Calculated properties

At the level of a mean-field microkinetic model on optB88-vdW//rev-vdW-DF2 (worse than guessing on published processes), thermal atomic layer deposition of iridium on Ir(111) from alternating pulses of Ir(hfac)(CO)2 and O2 (doses: 10 Pa for 2 s then 100 Pa for 10 s, with 5 s purges, hfac: hexafluoroacetylacetonate) (remark: this model missed its lab check; the model has no sink for the precursor's carbon, so any that stays limits growth; self-limited growth; the outcome rests on a by-product's vapour pressure, which is very unsure) shows a net Ir growth per cycle (400 °C) of 1.9 atoms/nm².